rMGGAC run on MgZrIrMn [F-43m, no. 216] finished: net magnetic moment μ = 1.00 μB/atom
GGA-PBEsol run on SrNi4O8 [R-3m] finished: net magnetic moment μ = 0.15 μB/atom
r2SCAN+SOC run on CrC [Fm-3m], -0.8% biaxial strain in the (110) plane finished: net magnetic moment μ = 0.94 μB/atom
r²SCAN run on CuCrO2 [Cmcm, no. 63] finished: net magnetic moment μ = 0.00 μB/atom
r2SCAN+SOC run on D03 Fe3Ga [Fm-3m] finished: net magnetic moment μ = 1.93 μB/atom
MGGAC run on Cu3Au-type PtNi3, -1% biaxial strain in the (110) plane finished: net magnetic moment μ = 0.71 μB/atom; vs observed: unstrained PtNi3 (Cu3Au type, Pm-3m): saturation moment per atom 0.415 μB (0 K, ordered state)
r²SCAN run on Hf5Cr [P4/mmm, no. 123] finished: net magnetic moment μ = 0.43 μB/atom
AM05 run on Fe3Sn2Pb [P-6m2, no. 187] finished: net magnetic moment μ = 1.13 μB/atom
r2SCAN+SOC run on Ca2CoPt3 [R-3m] (remark: not the ground state) finished: net magnetic moment μ = 0.32 μB/atom
optB86b-vdW run on Ta2AlCo5 [C222], +2.4% uniaxial strain along [100] finished: net magnetic moment μ = 0.24 μB/atom
SOGGA run on Fe6CoNi3 [Amm2, no. 38] finished: net magnetic moment μ = 1.75 μB/atom
PBEsol+SOC run on ErAuCu4 [F-43m, no. 216] finished: net magnetic moment μ = 0.41 μB/atom
HSE06+D3(BJ) run on VSnS2Se2 [P-3m1], -2% biaxial strain in the (0001) plane finished: net magnetic moment μ = 0.17 μB/atom
GGA-PBEsol run on V2AgPd5 [I4/mmm, no. 139] (remark: not the ground state) finished: net magnetic moment μ = 0.43 μB/atom
SOGGA run on Ba2OsBiO6 [R-3], +1.5% uniaxial strain along [1-100] (remark: not the ground state) finished: net magnetic moment μ = 0.30 μB/atom
r²SCAN run on CoAu2CuSn2 [Immm, no. 71] (remark: not the ground state) finished: net magnetic moment μ = 0.26 μB/atom